Calculated properties

RPBE on r²SCAN geometries run on cubic RuTi in Pm-3m, Pd diffusion via vacancies, substitutional on the Ti site, paired with a Ti vacancy, chemical potentials limited by the elemental phases or spontaneous vacancy formation, competing compounds neglected (remark: the same calculation in r2SCAN missed its lab check; may not be converged with the cell's size; an upper bound; diffusion in real samples may be far faster) finished: activation energy of diffusion with equilibrium vacancies (Ru-rich) = 4.60 eV, activation energy of diffusion with equilibrium vacancies (Ti-rich) = 6.08 eV
r²SCAN+rVV10 run on ZB Al0.67Sc0.33N:Hf,C (8.33% of cations replaced by Hf, 8.33% of anions by C), fully relaxed, single Al28Sc16Hf4C4N44 SQS (remark: the same calculation in HSE06 missed its lab check) finished: theoretical band gap (counting any defect levels) = 1.98 eV
optB86b-vdW run on a bilayer of GaSe-type Ga2SeTe (Te-Ga-Ga-Se from the bottom) on ZrSe2 sliding from AbC AccA to AbC BaaB stacking, sites lettered from the bottom, anions in capitals, strained to a common lattice (remark: not checked against measurements) finished: lattice constant = 3.848 Å
PBE0-D3(BJ)//ωB97X-D3(BJ) run on product complex of the gas-phase ligand exchange Ta((CH3)3CN)(N(CH3)2)3 + SiH2I2 → Ta((CH3)3CN)(N(CH3)2)2I + SiH2IN(CH3)2, singlet state (remark: not checked against measurements) finished: enthalpy at 298 K relative to the separated reactants = -149.5 kJ/mol
r²SCAN ΔSCF on r²SCAN+rVV10 geometries run on bare W(110), surface W atom (bonded to 10 W, and to O of the adsorbate; 0.1 Å above the adsorbate-free surface's top heavy atom; one of 4 alike) beside reacted BuPO3H2 (split into C4H10O2P (on W) and OH (on W)), coverage 0.67 per nm² (remark: its lab check passed, but had no case like this; other products may be lower) finished: core-level W 4f7/2 binding energy (from the Fermi level, calibrated to one measured line) = 31.37 eV, core-level W 4f7/2 binding-energy shift (relative to the substrate's own line) = -0.02 eV, initial-state part of the W 4f7/2 shift (relative to the substrate's own line) = 0.16 eV, final-state (screening) part of the W 4f7/2 shift (relative to the substrate's own line) = -0.18 eV
PBEsol on HSE06 geometries run on HfO2 in Pca21, Ti on Hf's site next to interstitial O, charge +1, spin 1/2, about C1 symmetry, nucleus: O with 1 Ti at 2.04 Å and 2 Hf at 2.04 to 2.17 Å, 2.43 Å from the atom with the most spin (remark: this charge is never the stable one; the electron may be partly the host's own) finished: isotropic ¹⁷O hyperfine coupling a = -2.31 MHz, axial ¹⁷O hyperfine coupling b (A∥ = a + 2b) = -7.57 MHz, net spin on the atom (in its Voronoi cell) = 0.048 electrons
PBEsol with spin-orbit coupling run on 1L-NbOI2 (NbOI2-type), -2% along the halogen-bridged axis, metal-oxygen chain axis held at its value, relaxed from the polar configuration (remark: not checked against measurements) finished: valence band maximum relative to the vacuum above (at Γ) = -5.165 eV, conduction band minimum relative to the vacuum above (at Γ) = -4.511 eV
HSE06 on r²SCAN geometries run on a-InZnO (In:Zn = 5:1), Zn atom (neighbours O at 1.99, 2.00 and 2.06 Å; H at 1.62 Å; nearest metal In at 3.13 Å; 1.62 Å from the defect) at an O vacancy holding one H (charge +1; as H on metal; the missing O was bonded to 2 In and 1 Zn; nearest metals Zn at 1.9 Å, In at 2.2 Å, In at 2.6 Å, Zn at 2.7 Å and In at 3.3 Å) (remark: such values missed their lab check; a learned potential made the glass; includes a lasting rearrangement of the glass) finished: quadrupole coupling C_Q of ⁶⁷Zn = -13.4 MHz, field-gradient asymmetry η = 0.71
PBEsol on HSE06 geometries run on monoclinic ZrO2 in P21/c, F on O's site next to Hf on Zr's site, charge 0, spin 1/2, on the O site with 3 Zr at a mean 2.09 Å, about C1 symmetry, nucleus: Zr with 7 O at 2.09 to 2.28 Å, 3.37 Å from the atom with the most spin finished: net spin on the atom (in its Voronoi cell) = 0.112 electrons
r²SCAN on r²SCAN+rVV10 geometries run on amorphous SrTiO3, reaction Sr-O + H2 → Sr-H + H-O of one molecule with one Sr-O bond, at one 2.55 Å bond picked for a low transition state, with the attacked Sr bonded to 8 O, and the leaving O to 2 Ti and 2 Sr at angles of 99°, 118° and 155° to the bond (remark: not checked against measurements; a learned potential made the glass; other bonds change too; the search is unsure in glasses with a metal) finished: energy of the molecule beside the bond before it reacts (relative to the free gas and the empty glass) = 0.41 eV
r²SCAN+rVV10 run on bare anatase TiO2(001), etch step *TiF3 + HF(g) → *TiF3-F + H (on 1 OH) (HF splitting its H-F bond; once the site has reacted with 3 HF), 1.28 nm² cell (remark: the surface is metastable, as it has a lower form) finished: length of the new Ti-F bond in the product = 1.89 Å
hybrid DFT (HSE06) run on self-trapped holes (a peroxide at charge +2) in amorphous InGaZnO4 (cooled at 270 K/ps), on atoms within a few Å of an O site at the top of the valence band, originally bonded to Zn at 1.94 Å, Zn at 1.99 Å, Zn at 2.00 Å, In at 2.22 Å (remark: a learned potential made the glass; not checked against measurements, and a related check on crystals missed; a single hole may be bound too weakly; one site in one model; includes a lasting rearrangement of the glass) finished: transition level below conduction band (+2/+1) = 1.00 eV, transition level below conduction band (+1/0) = 1.57 eV, transition level above valence band (+2/+1) = 1.61 eV, transition level above valence band (+1/0) = 1.04 eV
hybrid DFT (HSE06) run on 4H-SiC in P63mc, As on Si's site next to Ti on Si's site, in its lowest form at each charge (remark: the pair may not be bound; not checked against measurements) finished: transition level above valence band (+1/0) = 2.48 eV, pressure coefficient of the transition level's height above the valence band (+1/0) = 12 meV/GPa, pressure coefficient of the transition level's depth below the conduction band (+1/0) = -10 meV/GPa
G0W0@ωB97X-D3(BJ)//ωB97X-D3(BJ) run on gaseous SiH2(CF3), name: dihydrido(trifluoromethyl)silicon (remark: not checked against measurements) finished: binding energy of occupied level 1 (counted from the highest, with levels of like energy grouped) = 9.7 eV, binding energy of occupied level 2 (counted from the highest, with levels of like energy grouped) = 12.7 eV, binding energy of occupied level 3 (counted from the highest, with levels of like energy grouped) = 13.5 eV, binding energy of occupied level 4 (counted from the highest, with levels of like energy grouped) = 13.8 eV, binding energy of occupied level 5 (counted from the highest, with levels of like energy grouped) = 15.2 eV, binding energy of occupied level 6 (counted from the highest, with levels of like energy grouped) = 15.8 eV
HSE06 + one-dimensional multiphonon theory run on sapphire (aluminum(III) oxide), (Ga(Al) + H(i)) complex, total magnetic moment 1 μB for q = -2 and 0 μB for q = -3, metastable configuration at q = -2 (remark: it has rearranged away from the named sites; the pair isn't bound at some charges; such values missed their lab check badly, and real capture can be far faster) finished: direct multiphonon capture cross-section at 300 K (electron capture at charge -2) = 5.7e-19 cm², direct multiphonon capture cross-section at 150 K (electron capture at charge -2) = 2.5e-20 cm², direct multiphonon capture cross-section at 450 K (electron capture at charge -2) = 3.1e-18 cm², direct multiphonon capture coefficient at 300 K (electron capture at charge -2) = 1.1e-11 cm³/s, activation energy of the capture cross-section near 300 K (electron capture at charge -2) = 0.11 eV
r²SCAN-D4//ωB97X-D3(BJ) run on gas-phase reaction MoCp2 + Si(OOH)(OSiH3)3 → MoH(OOSi(OSiH3)3)Cp2, second reactant: a molecular model of a hydroperoxide; surface modeled: silica (remark: not checked against measurements) finished: activation enthalpy at 298 K (from separated reactants, singlet path) = -9.5 kJ/mol
DFT-PBEsol run on cubic Ni (nickel) in Fm-3m, freestanding NW (wire axis ∥ [100], D = 0.73 nm), 14-atom repeat unit (remark: this method missed its lab check on elements' work functions) finished: work function = 4.54 eV
hybrid DFT (HSE06) run on ordered Hf0.5Zr0.5O2 in P-1, Ag(Zr), ordered alloy finished: zero phonon line (hole capture at charge -3) = 2.98 eV, relaxation energy (hole capture at charge -3) = 1.12 eV, mean phonon energy (hole capture at charge -3) = 56 meV, classical barrier to nonradiative capture (hole capture at charge -3) = 0.77 eV, emission peak if radiative (hole capture at charge -3) = 1.86 eV, emission width at 300 K (hole capture at charge -3) = 0.66 eV
LAK ΔSCF on r²SCAN geometries run on amorphous In-Ga-Zn-O (In:Ga:Zn = 3:1:2), In atom (with a share of the trapped electrons; neighbours O at 2.23, 2.25, 2.28 and 2.30 Å; nearest metal Zn at 3.10 Å; 1.66 Å from the defect) at an O vacancy with one H 3.3 Å away (charge -1; as H on metal; the missing O was bonded to 3 In and 1 Zn; the metals nearest to the vacant site are In at 1.7 Å, In at 2.1 Å, In at 2.5 Å, In at 2.7 Å and Zn at 3.7 Å) (remark: not checked against measurements; a learned potential made the glass; it may ionize in a larger cell; metals trap two of the electrons, and in HSE06 such forms are almost never as stable as charge +1; without the cell's charged background, about 0.2 eV higher per unit of positive charge) finished: core-level In 3d binding-energy shift (relative to its element's mean in the defect-free film) = -0.42 eV
hybrid DFT (HSE06) run on InP (indium monophosphide), (Cd(In) + Cd(In)) complex, charge -1, spin 1/2, about C2v symmetry, nucleus: P with 2 In at 2.52 Å and 2 Cd at 2.60 Å, with the most spin (remark: probably depends on the cell's size; the isotropic part lacks core polarization) finished: isotropic ³¹P hyperfine coupling a = 44.8 MHz, axial ³¹P hyperfine coupling b (A∥ = a + 2b) = 116 MHz
HSE06 (partly with r²SCAN force constants) + T-matrix and Boltzmann transport run on AlN (aluminium nitride), Ag(Al), charge state +1, 3 unpaired electrons, free-carrier scattering neglected, defect concentration 1 × 10²⁰ cm⁻³, directionally averaged (remark: the same calculation in r2SCAN missed its lab check on dopants that give free carriers; leaves out scattering by the defect's spin or reorientation; from a small supercell, whose images affect the defect strongly) finished: lattice thermal conductivity at 300 K (with only the defect's mass change) = 147 W/(m K)
LAK with a full core hole on r²SCAN geometries run on a-GaZnO (Ga:Zn = 2:1), O atom (of a hydroxyl; neighbours Ga at 1.94 Å (which has 5 O), Ga at 2.01 Å (5 O); H at 0.983 Å; 0.98 Å from the defect) at interstitial H (charge +1; as a hydroxyl; nearest metals Ga at 2.4 Å, Ga at 2.5 Å, Zn at 2.8 Å, Zn at 2.9 Å and Zn at 3.3 Å), 1 eV smearing, energy calibration from the experimental ZnO peak position (remark: not checked against measurements; a learned potential made the glass; includes a lasting rearrangement of the glass) finished: peak cross-section of the O K-edge absorption (1st of 2 peaks) = 1.43 Mb, peak cross-section of the O K-edge absorption (2nd of 2 peaks) = 0.45 Mb
ωB97M-V/SMD//B3LYP-D4 run on aqueous cleavage of the Si-O bond of Si(OSi(OH)3)2F-OSi(OH)3 (a cluster model of SiO2) by water (helped by H3PO4), 3 additional explicit water molecules, 1 M etchant, associative mechanism (remark: this method missed its lab check) finished: Gibbs energy of the product complex relative to the separated reactants (25 °C) = 33.1 kJ/mol
DFT-PBEsol run on Hf_1 on Mg(0001) (remark: the same calculation in r2SCAN+rVV10 missed its lab check on barriers; a lower site may have been missed; the adatom is partly embedded, or the surface buckles under it) finished: hopping diffusion barrier in the easiest direction = 0.126 eV
LAK with a full core hole on r²SCAN geometries run on amorphous In-Ga-Zn-O (In:Ga:Zn = 2:1:3), O atom (neighbours Ga at 1.88 Å (which has 5 O), In at 2.19 Å (6 O), In at 2.22 Å (6 O), In at 2.29 Å (6 O)), defect-free, melt-quenched sample 5, broadened by 1 eV, energy scale aligned to the experimental peak of ZnO (remark: such values missed their lab check; a learned potential made the glass) finished: onset of the O K-edge absorption (where the cross-section reaches 0.25 Mb) = 532.02 eV, centroid of the O K-edge absorption (over 528 to 548 eV) = 538.60 eV, peak energy of the O K-edge absorption (1st of 2 peaks) = 533.8 eV, peak energy of the O K-edge absorption (2nd of 2 peaks) = 539.6 eV
hybrid DFT (HSE06) run on Sn on Ga's site with added H near the interface of amorphous Al2O3 on β-Ga2O3(-201), 2.3 Å into the β-Ga2O3 from interface 1 (remark: one site in one model; its depth differs with its charge; not checked against measurements) finished: binding energy (positive if bound) relative to interstitial H 4.3 Å into the β-Ga2O3 (Fermi level at the VBM of β-Ga2O3) = -0.28 eV, binding energy (positive if bound) relative to interstitial H 4.3 Å into the β-Ga2O3 (Fermi level at mid-gap of β-Ga2O3) = -0.28 eV, binding energy (positive if bound) relative to interstitial H 4.3 Å into the β-Ga2O3 (Fermi level at the CBM of β-Ga2O3) = -0.28 eV
r²SCAN+rVV10 run on layered hexagonal phase of GaN containing beryllium at 4.17% and hafnium at 4.17% of the cation sites, constrained to stay flat, fully relaxed, single Ga44Be2Hf2N48 SQS (remark: not checked against measurements) finished: energy relative to the wurtzite phase = 431.5 meV per formula unit
B3LYP-D4/C-PCM run on the first transition state in the aqueous cleavage of the Si-N bond of Si(NH2)3-NH2 (a cluster model of silicon nitride) by HF, 1 further explicit water, etchant at 1 mol/L, associative path; at this point: Si-F forms finished: Si-N distance (bond to the leaving group) = 1.702 Å, magnitude of the imaginary frequency = 178 cm-1, Si-F distance (forming bond) = 2.350 Å, angle between the forming bond and the bond to the leaving group = 79 degrees
LAK on r²SCAN geometries run on amorphous In-Ga-Zn-O (In:Ga:Zn = 1:4:1), O atom (bonded to 1 In, 2 Ga and 1 Zn; 2.41 Å from the defect) at an O vacancy holding one H (charge +1; as H on metal; the missing O was bonded to 1 In, 1 Ga and 1 Zn; nearest metals Ga at 2.1 Å, Zn at 2.1 Å, In at 2.7 Å, Ga at 2.7 Å and Zn at 3.1 Å) (remark: such values missed their lab check; a learned potential made the glass) finished: quadrupole coupling C_Q of ¹⁷O = -1.42 MHz
G0W0@ωB97X-D3(BJ)//ωB97X-D3(BJ) run on gaseous PbCl4, name: lead tetrachloride finished: binding energy of occupied level 1 (counted from the highest, with levels of like energy grouped) = 12.4 eV
HSE06 on r²SCAN geometries run on crystalline BP (F-43m) containing 6.25 S_P impurities per hundred P sites (2.7×10²¹ cm⁻³), neutral dopants arranged periodically, fixed undoped r2SCAN cell, without spin-orbit interaction (remark: not checked against measurements) finished: Fermi level above the conduction band edge (undoped host with as many electrons in jellium) = 0.486 eV
DFT (r2SCAN) run on a-InGaO (In:Ga = 3:1), Ga atom (bonded to 5 O; 2.29 Å from the defect) at interstitial H (charge -1; as a hydroxyl; nearest metals Ga at 2.3 Å, Ga at 2.4 Å, In at 2.8 Å, In at 3.0 Å and In at 3.1 Å) (remark: such values missed their lab check; a learned potential made the glass; it may ionize in a larger cell; metals trap two of the electrons, and in HSE06 such forms are almost never as stable as charge +1) finished: quadrupole coupling C_Q of ⁷¹Ga = -15.1 MHz, field-gradient asymmetry η = 0.34